Cr7Ge (space group Pm-3) was studied in PET-OMat-S (machine-learned potential), where its atomic volume equals 11.8 Å³ per atom.
MgTaCo6 (space group P4/mmm) was studied in r²SCAN (remark: without LO-TO splitting), where its highest Γ-point phonon frequency equals 371 cm⁻¹.
Within GGA-PBEsol, SrPdBr6 (space group R-3) (remark: doubtful) is found to have a mean high-frequency relative permittivity of 7.391 and an isotropically averaged refractive index n(λ → ∞) of 2.719.
Ca5Bi2OSe (space group P4/mmm) was studied in r²SCAN, where its bulk modulus B0 equals 49 GPa.
ordered Cu2Sn0.5Ge0.5Te3 (space group Cm) (+1% strain along [010], no Poisson relaxation) was studied in LDA, where its average DOS within approximately ±0.4 eV of the Fermi level equals 0.242 states/eV per atom.
SrB6 (space group Pm-3m) (lattice fixed to that of CaB6) was studied in GGA-PBEsol, where its bulk modulus B0 equals 172 GPa.
Ga4As3Sb (space group P-43m) was studied in GFN1-xTB (tight binding), where its bulk modulus B0 equals 57 GPa.
PbSn4Te5 (space group R-3m) was studied in PET-MAD-S 1.6 (machine-learned potential), where its E_f equals -0.33 eV per atom.